Calculated properties

In2Se [P-3m1], -1.5% biaxial strain in the (11-20) plane, other dimensions held by HSEsol (remark: without LO-TO splitting) => maximum zone-center phonon frequency (no LO-TO splitting) 138 cm-1
ScPtPd2 [P4/mmm] by rev-vdW-DF2 (remark: without LO-TO splitting) => maximum zone-center phonon frequency (no LO-TO splitting) 221 cm-1
Zn2SSe [P-4m2], +2.4% biaxial strain in the (001) plane by DFT (PBEsol) (remark: without LO-TO splitting) => maximum zone-center phonon frequency (no LO-TO splitting) 301 cm-1
Ta2TiSi2C5 [P3m1], (11-20) in-plane biaxial strain of -1.5% by DFT (PBEsol) (remark: without LO-TO splitting) => maximum zone-center phonon frequency (no LO-TO splitting) 781 cm-1
Mo2Pb3Sb [Fmm2], with the lattice vectors of Mo2Sn3Sb by r2SCAN meta-GGA (remark: without LO-TO splitting) => maximum zone-center phonon frequency (no LO-TO splitting) 223 cm-1
Mg2Pb2SnS5 [R3m], at 3 GPa by PET-MAD-S 1.6 (machine-learned potential) (remark: without LO-TO splitting) => maximum zone-center phonon frequency (no LO-TO splitting) 337 cm-1
Sr3AsClBr2 [P4/mmm] by HSE06 hybrid DFT (remark: without LO-TO splitting) => maximum zone-center phonon frequency (no LO-TO splitting) 163 cm-1
La3ZnN [P4/mmm] by PET-OMat-S (machine-learned potential) (remark: without LO-TO splitting) => maximum zone-center phonon frequency (no LO-TO splitting) 316 cm-1
Cu2ZnGeSe2Te2 [Fmm2] by PET-MAD-S 1.6 (machine-learned potential) (remark: without LO-TO splitting) => maximum zone-center phonon frequency (no LO-TO splitting) 234 cm-1
WRh3 [P63/mmc] by HSEsol (remark: without LO-TO splitting) => maximum zone-center phonon frequency (no LO-TO splitting) 260 cm-1
ordered Ca0.2Sr0.8Se0.6S0.4 [Cm] by DFT (PBEsol) (remark: without LO-TO splitting) => maximum zone-center phonon frequency (no LO-TO splitting) 227 cm-1
K2HfCl2Br4 [C2/m] by SevenNet-l3i5 (machine-learned potential) (remark: without LO-TO splitting) => maximum zone-center phonon frequency (no LO-TO splitting) 275 cm-1